formula & space group & case & functional & result \\
\hline
AuAgRh$_8$ & P2/m & - & PET-OMat-S (machine-learned potential) & formation energy 0.08 eV per atom \\
ordered In$_{0.5}$Ga$_{0.25}$Al$_{0.25}$N & Amm2, #38 & ε_[100] = +1%, uniaxial & revTPSS & volume 13.3 Å³ per atom \\